With GGA-PBEsol, we obtain for PdFe3 in Fm-3m a total magnetic moment per atom of 2.2 μ_B/atom.

With GGA-PBE, we obtain for Ni3CoHf2Si4 in C222, #21 ((001) plane strained biaxially by +1.5%, remaining dimensions unchanged) a total magnetic moment per atom of 0.1 μ_B/atom.

Calculations on VHfO4 in Pc, #7 (-0.75% (010) biaxial strain) with GGA-PBEsol yield a total magnetic moment per atom of 0.2 μ_B/atom.

Calculations on HfFe2BaO6 in R3, #146 (-3.6% (0001) biaxial strain) with GGA-PBEsol yield a total magnetic moment per atom of 0.0 μ_B/atom.

With HSE03, we obtain for FeRuBi2O6 in C2/m, #12 (pressurized to 3 GPa) a total magnetic moment per atom of 0.6 μ_B/atom.

Calculations on V2RhMoO8 in C2/m with r²SCAN yield a total magnetic moment per atom of 0.2 μ_B/atom.

With LDA+U, we obtain for TlCuF4 in Cmmm, #65 (pressurized to 1 GPa) a total magnetic moment per atom of 0.1 μ_B/atom.

Calculations on CuCo2Ru3 in Pm, #6 (-3% uniaxial deformation along [010]) with GGA-PBE yield a total magnetic moment per atom of 0.4 μ_B/atom.